First-principles data

Within DD-r2SCAN, a W atom occupying an Al lattice site (W_Al) in wurtzite AlN (total magnetic moment 0 μB for q = +3 and 1 μB for q = +2) is found to have a (3+/2+) thermodynamic transition level above the valence band edge of 2.03 eV and a (3+/2+) thermodynamic transition level below the conduction band edge of 4.62 eV. Within transition-state theory on HSE06-D3(BJ)//r2SCAN+rVV10 with a ωB97M-V cluster correction, the etch step (*N)HfF3 + HF(g) + H2O(g) → *NH + HfF4(g) + H2O(g) (HF breaking the last Hf-N back bond, with H2O as the proton's relay; once the site has reacted with 2 HF; Hf in place of the reacting Si atom; the site also has a dative bond to *NH2) on β-Si3N4(0001) slab capped with 6.0 NH2/nm² and 6.0 NH/nm² (supercell cross-section 1.50 nm²) (remark: r2SCAN+rVV10 missed its lab check on barriers; a higher saddle may lie on the way; the products lie above the transition state) is found to have a log10 of the rate constant in s⁻¹ for reaction from the adsorbed state at 25 °C of -7.7, a log10 of the rate constant in s⁻¹ for reaction from the adsorbed state at 250 °C of 0.7 and a log10 of the rate constant in s⁻¹ for reaction from the adsorbed state at 600 °C of 5.2. Zr on Si's site next to a vacancy of Si in alpha-quartz SiO2 (P3221) (net spin 0 μB at charge -2 and 1 μB at charge -3, in a metastable form at charge -2) was studied in HISS (remark: it has rearranged away from the named sites; the same atoms are lower as another defect; one charge is never the lowest (negative U); an unsure charge correction; this method missed its lab check), where its (2-/3-) thermodynamic transition level above the valence band edge equals 5.49 eV and its (2-/3-) thermodynamic transition level below the conduction band edge equals 3.48 eV. the gas-phase dissociation In(OH)(Me-amd)2 → In(OH)(Me-amd) + Me-amd (Me-amd: N,N'-dimethylacetamidinato) was studied in B2GP-PLYP-D3(BJ)//ωB97X-D3(BJ) (remark: not checked against measurements), where its bond dissociation energy at 0 K equals 3.44 eV. Within r2SCAN ΔSCF, an O atom (bonded to 1 Hf at 2.07 Å and 3 Ti at 2.09 to 2.34 Å; 2.9 Å from the defect's centre; 1.3 Å outside the electrode's outer plane that the polarization points towards) at Cl on N's site (0.9 Å into the electrode from the electrode's outer plane that the polarization points towards) in a stack of orthorhombic Hf0.5Zr0.5O2 capacitor with TiN(111) electrodes and an excess of 5.6 oxygen atoms per nm² (remark: atoms' shifts narrowly missed their lab check; one small model of the interface; the oxide has a head-to-head domain wall; the shift's zero is unsure by a few tenths of an eV) is found to have an O 1s BE shift with respect to the mean pristine orthorhombic Hf0.5Zr0.5O2 line between 3 and 5.5 Å from the metal of -0.39 eV. Within r2SCAN+rVV10, Au single atom on pristine 1T-phase ZrS2 monolayer, free-standing (remark: not checked against measurements) is found to have an Eb for penetration through the sheet, from the most stable site of 2.21 eV. the surface reaction Al(CH3CH(CH2)CH3)2(ads) + NiCl2(ads) → Al(CH3CH(CH2)CH3)2Cl(ads) + NiCl(ads) on Al-terminated NiAl(100) was studied in RPBE//rev-vdW-DF2 (remark: this method puts whole depositions too far uphill), where its reaction energy relative to isolated adsorbed species, without coadsorbate interactions equals 0.15 eV. Within r2SCAN+rVV10, the reaction Si-H* + GaMe3 → Si-Me* + GaHMe2 (ligand's swap with surface hydrogen) on Si(100)-(2×1), with one H on each dimer atom (1.18 nm² cell) is found to have a TS bond length of the new Si-C bond of 2.42 Å, a TS bond length of the new Ga-H bond of 1.69 Å, a saddle-point distance R(Si···H) of the bond broken in the reaction of 1.68 Å and a saddle-point distance R(Ga···C) of the bond broken in the reaction of 2.13 Å. An F atom (bonded to C, and to Hf of the surface) of intact adsorbed CHF3 on fluorinated m-HfO2(-111) at a coverage of 18.3 F atoms nm⁻² (areal coverage of 0.76 per square nanometer) was studied in HSE06 ΔSCF on r2SCAN+rVV10 geometries (remark: not checked against measurements; the surface is metastable, as it has a lower form), where its F 1s binding energy shift relative to F bonded to C in gas-phase CHF3 equals -0.36 eV. the reaction Al(C2H5)Cl* → AlCl* + C2H5* on Al/Cu-terminated η2-CuAl(001) (axes b < c < a) was studied in RPBE//rev-vdW-DF2 (remark: this method puts whole depositions too far uphill), where its reaction energy relative to isolated adsorbed species, without coadsorbate interactions equals 0.15 eV. N on O's site next to Si on Y's site in cubic Y2O3 (Ia-3) (charge -2, C1 symmetry) was studied in RPBE at r2SCAN's lattice, where its Si-N bond distance at the defect site equals 1.723 Å. Within rev-vdW-DF2, HCO/Mo(110) with 2.3 EtCp nm⁻² preadsorbed (cell cross-section 1.75 nm^2) (remark: this method missed its lab check on clean surfaces; the clean surface's cell may differ in width) is found to have a ΔE_ads relative to the clean surface (positive = weaker adsorption) of 0.18 eV. The reaction Zn* + F* + H2O(g) → Zn(OH)* + HF(g) at a top Zn atom (originally bonded to 5 F) on (110) facet of ZnF2 (1.65 nm^2 surface supercell) was studied in ωB97M-V//r2SCAN+rVV10 (remark: not checked against measurements), where its reaction energy of the ligand's uptake equals 0.03 eV. Within DFT (r2SCAN), an O atom (bonded to 2 Ga and 1 Zn; 2.93 Å from the defect) at an O vacancy (charge 0; the missing O was bonded to 3 Ga; nearest metals Ga at 1.5 Å, Ga at 1.5 Å, Ga at 2.4 Å, Ga at 2.9 Å and Ga at 3.3 Å) in gallium zinc oxide (amorphous, 5 Ga per 1 Zn) (remark: not checked against measurements; a learned potential made the glass; with the core hole its sign may differ) is found to have an O 1s binding energy shift without final-state effects, relative to the O average in the defect-free film of -0.57 eV and a change in the atom's initial-state O 1s binding energy on introducing the defect of -0.29 eV. Within harmonic transition-state theory on optB88-vdW//rev-vdW-DF2, the reaction RhO(hfac)* → Rh(hfac)* + O* on Rh(100) (hfac: hexafluoroacetylacetonate) (remark: the same calculation in rev-vdW-DF2 missed its lab check on barriers) is found to have a decadic logarithm of the forward rate coefficient in s⁻¹ at 200 °C of 8.1, a decadic logarithm of the forward rate coefficient in s⁻¹ at 300 °C of 9.0 and a decadic logarithm of the forward rate coefficient in s⁻¹ at 400 °C of 9.7. gaseous TiEtCl3 (name: trichloro(ethyl)titanium) was studied in binary-encounter-Bethe (BEB) theory on G0W0 levels//ωB97X-D3(BJ) (remark: not checked against measurements), where its total cross section for ionization by electron impact at 12 eV equals 0.180 Å², its total cross section for ionization by electron impact at 15 eV equals 2.52 Å², its total cross section for ionization by electron impact at 20 eV equals 7.30 Å², its total cross section for ionization by electron impact at 30 eV equals 13.7 Å², its total cross section for ionization by electron impact at 50 eV equals 18.6 Å² and its total cross section for ionization by electron impact at 70 eV equals 19.6 Å².